interstitial O in a stack of amorphous HfO2 between TiN(001) electrodes with 5.2 more O per nm², 9.4 Å from the electrode's outer plane at interface 2, in the amorphous HfO2, 8.6×10¹³ per cm² | hybrid DFT (HSE06) (remark: one site in one model) | charge state at the electrode Fermi level -2 e | Bader charge transfer from defect to electrode, in electrons gained by the electrode -0.64 | shortest bond length of the O atom, to Hf 2.12 Å | Bader charge of the O atom -1.36 e